{"formula": "RhAuPb₄", "sg": "No. 97", "xc": "PBE", "average DOS within approximately ±0.2 eV of the Fermi level [states/eV per atom]": 0.513}
{"formula": "L12 YIn₃", "xc": "LDA", "remark": "doubtful", "average DOS within approximately ±0.2 eV of the Fermi level [states/eV per atom]": 0.474, "Fermi-surface average of vF [10⁵ m/s]": 6.378}
{"formula": "Sn", "sg": "No. 194", "xc": "LDA", "remark": "doubtful", "average DOS within approximately ±0.2 eV of the Fermi level [states/eV per atom]": 0.026}
{"formula": "FeCoPtNi", "sg": "No. 47", "case": "uniaxially strained by -1.6% along [001]", "xc": "PBE", "average DOS within approximately ±0.2 eV of the Fermi level [states/eV per atom]": 0.693, "spin polarization near the Fermi level [%]": -41.79, "largest on-site spin moment [Bohr magnetons]": 2.883}
{"formula": "Cr3Si-type V₃Ge", "xc": "optB88-vdW", "average DOS within approximately ±0.2 eV of the Fermi level [states/eV per atom]": 1.511}
{"formula": "CuAuO₂", "sg": "No. 164", "xc": "PBE", "average DOS within approximately ±0.2 eV of the Fermi level [states/eV per atom]": 0.925, "Fermi-surface average of vF [10⁵ m/s]": 2.147}
{"formula": "CaCoNiP₂", "sg": "No. 119", "xc": "PBEsol", "average DOS within approximately ±0.2 eV of the Fermi level [states/eV per atom]": 0.724, "spin polarization near the Fermi level [%]": -27.10, "largest on-site spin moment [Bohr magnetons]": 0.457}
{"formula": "AlAg", "sg": "No. 166", "xc": "PBEsol", "average DOS within approximately ±0.2 eV of the Fermi level [states/eV per atom]": 0.363}
{"formula": "LiPd2Pb", "sg": "Fm-3m", "case": "on the lattice of LiPd2Ge", "xc": "r²SCAN", "average DOS within approximately ±0.2 eV of the Fermi level [states/eV per atom]": 0.331, "Fermi-surface average of vF [10⁵ m/s]": 9.846, "elastic stiffness constant C11 [GPa]": 252.5, "elastic stiffness constant C12 [GPa]": 263.8, "elastic stiffness constant C44 [GPa]": 67.27}
{"formula": "ordered ZrS₁.₅Se₀.₅", "case": "isolated sheet, with the lattice vectors of Mo₂S₃Se", "xc": "r²SCAN", "average DOS within approximately ±0.2 eV of the Fermi level [states/eV per atom]": 0.312}
{"formula": "PdFe₂", "sg": "No. 164", "xc": "PBE", "average DOS within approximately ±0.2 eV of the Fermi level [states/eV per atom]": 1.126, "Fermi-surface average of vF [10⁵ m/s]": 2.585, "spin polarization near the Fermi level [%]": -73.77, "largest on-site spin moment [Bohr magnetons]": 2.851}
{"formula": "ordered Ti₃In₀.₅Al₀.₅C", "sg": "No. 123", "xc": "r²SCAN", "average DOS within approximately ±0.2 eV of the Fermi level [states/eV per atom]": 0.594}
{"formula": "NbMoAl₄", "sg": "No. 22", "xc": "vdW-DF2", "average DOS within approximately ±0.2 eV of the Fermi level [states/eV per atom]": 0.828}
{"formula": "Ti₃NbB₄", "sg": "No. 6", "case": "(010) biaxial strain, ε = -1.2%", "xc": "PBEsol", "average DOS within approximately ±0.2 eV of the Fermi level [states/eV per atom]": 0.459}
{"formula": "MnPtPdNi", "sg": "No. 47", "xc": "PBE", "average DOS within approximately ±0.2 eV of the Fermi level [states/eV per atom]": 0.883, "Fermi-surface average of vF [10⁵ m/s]": 3.323, "spin polarization near the Fermi level [%]": 4.55, "largest on-site spin moment [Bohr magnetons]": 3.551}
{"formula": "FePSe3", "sg": "R-3", "case": "at 1.5 GPa", "xc": "r2SCAN+rVV10", "remark": "doubtful", "average DOS within approximately ±0.2 eV of the Fermi level [states/eV per atom]": 0.340}
{"formula": "Au₃Ag₂Sn", "sg": "No. 12", "case": "(001) biaxial strain, ε = +2.4%", "xc": "TPSS", "average DOS within approximately ±0.2 eV of the Fermi level [states/eV per atom]": 0.263}
{"formula": "V₂Te₃", "sg": "No. 148", "case": "ε_biax = +2% in the (0001) plane, all other strains zero", "xc": "PBEsol", "average DOS within approximately ±0.2 eV of the Fermi level [states/eV per atom]": 1.028, "spin polarization near the Fermi level [%]": 92.95, "largest on-site spin moment [Bohr magnetons]": 2.069}
{"formula": "Cr₂GaC MAX phase", "case": "uniaxially strained by +3% along [11̄00]", "xc": "r2SCAN+rVV10", "average DOS within approximately ±0.2 eV of the Fermi level [states/eV per atom]": 0.763}
{"formula": "ZrPt₃Si₃Ge", "sg": "No. 6", "case": "under 12 GPa pressure", "xc": "LDA", "average DOS within approximately ±0.2 eV of the Fermi level [states/eV per atom]": 0.385}
{"formula": "rock-salt TaC", "sg": "Fm-3m", "xc": "r²SCAN", "average DOS within approximately ±0.2 eV of the Fermi level [states/eV per atom]": 0.309, "Fermi-surface average of vF [10⁵ m/s]": 9.877}
{"formula": "fcc Rh", "xc": "r²SCAN", "average DOS within approximately ±0.2 eV of the Fermi level [states/eV per atom]": 1.263, "Fermi-surface average of vF [10⁵ m/s]": 6.302}
{"formula": "IrPtCoAl₃", "sg": "No. 99", "case": "uniaxially strained by -1.6% along [100]", "xc": "LDA", "average DOS within approximately ±0.2 eV of the Fermi level [states/eV per atom]": 0.338}
{"formula": "PbAu₂ZrSe₄", "sg": "No. 44", "xc": "PW91", "average DOS within approximately ±0.2 eV of the Fermi level [states/eV per atom]": 0.214}
{"formula": "cubic Laves phase CaPd₂", "xc": "PBE", "average DOS within approximately ±0.2 eV of the Fermi level [states/eV per atom]": 0.561}
{"formula": "MnP-type PtGe", "case": "(001) biaxial strain, ε = +1.6%", "xc": "r2SCAN+rVV10", "average DOS within approximately ±0.2 eV of the Fermi level [states/eV per atom]": 0.228}
{"formula": "Ni5AuSn2", "sg": "Amm2", "case": "-3% uniaxial strain along [010]", "xc": "PBE", "average DOS within approximately ±0.2 eV of the Fermi level [states/eV per atom]": 0.559}
{"formula": "B2 ZrRu", "sg": "Pm-3m", "case": "+2.4% biaxial strain in the (001) plane", "xc": "r²SCAN", "average DOS within approximately ±0.2 eV of the Fermi level [states/eV per atom]": 0.285, "Fermi-surface average of vF [10⁵ m/s]": 6.626, "elastic strain energy [meV atom⁻¹]": 24.67, "average in-plane stress (σxx + σyy)/2 (tensile > 0) [GPa]": 9.249}
{"formula": "ZrTi₂CoSi₄", "sg": "No. 6", "xc": "PBEsol", "average DOS within approximately ±0.2 eV of the Fermi level [states/eV per atom]": 0.597}
{"formula": "WPtS₄", "sg": "No. 82", "xc": "r2SCAN+rVV10", "average DOS within approximately ±0.2 eV of the Fermi level [states/eV per atom]": 0.438}
{"formula": "CuAuZn₂Ge₂", "sg": "No. 160", "case": "uniaxially strained by -2% along [0001]", "xc": "optB88-vdW", "average DOS within approximately ±0.2 eV of the Fermi level [states/eV per atom]": 0.300}
{"formula": "CuZnS2", "sg": "P3m1", "case": "+1% biaxial strain in the (0001) plane", "xc": "PBEsol", "average DOS within approximately ±0.2 eV of the Fermi level [states/eV per atom]": 0.467, "Fermi-surface average of vF [10⁵ m/s]": 3.966, "elastic strain energy [meV atom⁻¹]": 1.688, "average in-plane stress (σxx + σyy)/2 (tensile > 0) [GPa]": 1.476}